Computed values

r2SCAN+rVV10 run on Pb0.743Sr0.257Te (Fm-3m), random alloy finished: average Pb–Te nearest-neighbor distance = 3.26 Å, average Sr–Te nearest-neighbor distance = 3.30 Å
DFT-r2SCAN run on ScAgAu3 (I4/m), random alloy finished: average Sc–Ag nearest-neighbor distance = 2.97 Å, average Sc–Au nearest-neighbor distance = 2.91 Å, mean nearest-neighbour Ag–Ag distance = 2.91 Å, average Ag–Au nearest-neighbor distance = 2.91 Å, mean nearest-neighbour Au–Au distance = 2.95 Å
DFT-r2SCAN run on Ba5Nb2.5Ta1.5O15 (P-3m1), substitutionally disordered alloy finished: average Nb–O nearest-neighbor distance = 1.96 Å, average Ta–O nearest-neighbor distance = 1.96 Å
r2SCAN+rVV10 run on CdxAg1−xS (x = 0.625) (P6_3mc), substitutionally disordered alloy finished: average Cd–S nearest-neighbor distance = 2.52 Å, average Ag–S nearest-neighbor distance = 2.46 Å